[r2SCAN+rVV10] C16H17NO4 [P21]: shortest H–O distance = 0.98 angstrom, shortest H–N distance = 1.02 angstrom, shortest C–H distance = 1.08 angstrom, shortest C–O distance = 1.20 angstrom, C–C nearest-neighbor distance = 1.34 angstrom, shortest C–N distance = 1.35 angstrom
[DFT-r2SCAN] LaY2In [No. 71]: shortest Y–In distance = 3.20 angstrom, shortest La–In distance = 3.43 angstrom
[DFT-r2SCAN] Ta2CrRh [No. 123]: shortest Ta–Cr distance = 2.65 angstrom, shortest Ta–Rh distance = 2.76 angstrom
[DFT-r2SCAN] Ag9GaAl2 [No. 123]: Ag–Ag nearest-neighbor distance = 2.85 angstrom, shortest Ag–Al distance = 2.86 angstrom, shortest Ag–Ga distance = 2.88 angstrom
[DFT-r2SCAN] Y2ScGa2 [P4/mbm]: Ga–Ga nearest-neighbor distance = 2.59 angstrom, shortest Sc–Ga distance = 2.98 angstrom, shortest Y–Ga distance = 3.01 angstrom
[r2SCAN+rVV10] K2U2PuTe6 [No. 12]: shortest U–Te distance = 3.10 angstrom, shortest Pu–Te distance = 3.14 angstrom, shortest K–Te distance = 3.49 angstrom
[r2SCAN+rVV10] Ag(NH3)Br [No. 11]: shortest N–H distance = 1.02 angstrom, shortest Ag–N distance = 2.19 angstrom, shortest Ag–Br distance = 2.55 angstrom
[DFT-r2SCAN] Sc5MoRu6 [No. 71]: shortest Mo–Ru distance = 2.65 angstrom, shortest Sc–Ru distance = 2.70 angstrom